DFT results

[PBEsol] MnPd3Zn4 (space group P4/mmm), +2% biaxial strain in the (001) plane, other dimensions held: mean nearest-neighbor separation = 2.633 Å, minimum first-shell distance around Mn = 2.620 Å, longest Mn–X distance (X = first-shell neighbor) = 3.114 Å
[AK13] SnGe2SSe5 (space group Cm), +1.6% biaxial strain in the (001) plane: calculated band gap = 1.04 eV
[HSE12] Mg3Zn4Se7 (space group R3m, No. 160): calculated band gap = 2.90 eV
[LDA] PbCdZnSe3 (space group P3m1, No. 156) (remark: doubtful: it includes the strain energy of another functional's geometry): enthalpy of formation = -0.40 eV atom⁻¹
[HSE06] Tl4Se5Te (space group I4/m), at 2 GPa: near-Fermi-level density of states (DOS, window half-width ≈ 0.2 eV) = 0.404 states/eV per atom
[vdW-DF2] TaMo6Cr (space group Cmmm, No. 65): calculated band gap = 0.00 eV
[GFN1-xTB (tight binding)] Pb5CdSe3Te3 (space group P3m1), -4.5% biaxial strain in the (11-20) plane, other dimensions held: strain energy per atom = 71.13 meV per atom, average in-plane stress (tensile positive) = -10.13 GPa
[LDA] Co3Pd5 (space group P4/mmm, No. 123), under biaxial strain of -3% in the (001) plane (remark: doubtful): strain energy per atom = 22.54 meV per atom
[HSE06] Mo5CoPd3Pt (space group Pmm2): near-Fermi-level density of states (DOS, window half-width ≈ 0.2 eV) = 0.556 states/eV per atom, spin polarization near E_F = 5.88 %, maximum local spin moment = 1.974 μB
[PET-OMat-S (machine-learned potential)] ordered Zn0.5Hg0.5Se0.5Te0.5 (space group Pmm2, No. 25) (remark: without LO-TO splitting): highest Γ-point phonon frequency = 168 cm^-1
[HSE06] Sr2CdGeN (space group P2_1/m, No. 11), under biaxial strain of -3% in the (001) plane: V/N = 24.2 A^3/atom
[PBEsol] W3Au (space group Pm-3n, No. 223), uniaxial [111] strain of -0.8%: strain energy per atom = 0.293 meV per atom, uniaxial stress (tension positive) = -0.841 GPa
[PBEsol] VCrB2 (space group P-1, No. 2): enthalpy of formation = -0.74 eV atom⁻¹
[PET-OMat-S (machine-learned potential)] RuIrNi3Al5 (space group P4mm, No. 99): B_0 = 178 GPa
[r2SCAN] Cr4MgGa (space group P4/nmm, No. 129), same cell size and shape as Cr4AlGa (remark: doubtful: the cells may be in different spin or electronic states, so their differences needn't come from the stated change): mean nearest-neighbor separation = 2.439 Å, average distance from the Mg site to its 14 nearest neighbors = 2.769 Å
[HSE06] CsPbInBr5Cl (space group P1, No. 1): calculated band gap = 3.67 eV
[PBEsol] stannite Cu2ZnSiTe4, uniaxial [110] strain of +1.5%: strain energy per atom = 1.067 meV per atom, uniaxial stress (tension positive) = 1.019 GPa
[BEEF-vdW] AgAlSeSO8 (space group C2/m, No. 12), C2/m site ordering, fraction of unlike pairs = 100%: average electron effective mass = 0.60 m₀
[r2SCAN] Ca2NbN3 (space group C2/c, No. 15): unit-cell parameter a = 5.915 Å, unit-cell parameter b = 10.64 Å, c = 12.03 Å, density = 3.781 g cm⁻³, mean nearest-neighbor separation = 2.074 Å, ∠(a, c) of the conventional cell = 94.11 degrees
[PBEsol] ScNi2Zn (space group P4/mmm): enthalpy of formation = -0.40 eV atom⁻¹
[r2SCAN] BeHg2ZnTe4 (space group R3m, No. 160): m_h* (harmonic average over directions) = 0.122 m₀
[LDA] ordered GaScSe1.5Te1.5 (space group P2/m, No. 10): near-Fermi-level density of states (DOS, window half-width ≈ 0.2 eV) = 0.240 states/eV per atom
[r2SCAN] La3O (space group P6322): V/N = 27.9 A^3/atom
[EAM (force field)] W2Mo2Ni (space group P1, No. 1), under biaxial strain of +0.75% in the (001) plane: strain energy per atom = 2.148 meV per atom, average in-plane stress (tensile positive) = 3.047 GPa